PBEsol run on scandium gallium nitride Sc₆Ga₂N in Fm-3m, #225, (001) biaxial strain, ε = -0.5% finished: volume = 18.1 Å³ per atom
HSEsol run on corundum-type V₂O₃, (10-10) biaxial strain, ε = -1.2% finished: largest spin moment on one atom = 1.642 μB, energy relative to the unstrained cell = 3.107 meV/atom, mean in-plane stress, positive in tension = -4.154 GPa [experimental value: unstrained V2O3 (R-3c): ordered moment = 1.2 μB (for V)]